First-principles data

compound & theory & remark & energy of segregation from the corresponding site 4.3 Å deep to this site (negative if favorable) [eV] \\
\hline
Al-terminated NiAl(100) with one Ni atom 1.4 Å below the surface replaced by Nb & rev-vdW-DF2 & this method missed its lab check on pure metals; metastable, as a structure with a displaced host atom lies lower & -0.99 \\